DD-RSH-CAM run on BaPt2S3 (P41212), S vacancy, site 8b at 0.17 0.26 0.75 (remark: further charges may be stable) finished: ε(+1/0) − Ev = 0.70 eV, Ec − ε(+1/0) = 1.79 eV
r²SCAN run on Pd4Si (Cmmm), (110)-oriented surface, top layer Pd, then Pd and Si finished: tensile surface stress τ averaged over in-plane directions = 1.3 N/m
r²SCAN run on zinc-blende InP (F-43m), P on In's site next to Si on In's site finished: ΔE relative to the closest pair (lowest found, q = +3, d = 5.91 Å) = -0.34 eV
r2SCAN+rVV10 run on TlCuSe (P4/nmm), (001) surface, ending in Tl over Se finished: vertical relaxation of surface thallium (negative towards the centre of the slab) = -0.01 Å
r2SCAN with HSE06 band edges run on Rb2SbB3O8 (P21/c), Si substitutional on B (SiB), 4e site at (0.1, 0.17, 0.71), most favorable growth conditions for the defect (remark: further charges may be stable) finished: formation energy for EF in the middle of the band gap = 0.45 eV
r²SCAN run on Mn5Ge2 (Ibam), (021)-oriented surface, top layer Mn, then Mn and MnGe2 finished: tensile surface stress τ averaged over in-plane directions = 0.9 N/m
r²SCAN run on Bi2FeSbO8 (Cmmm) finished: calculated E_gap with SO coupling = 0.00 eV
r²SCAN run on V3Te (Pm-3n), (100)-oriented surface, top layer half a plane of V, then V2Te finished: work function = 3.7 eV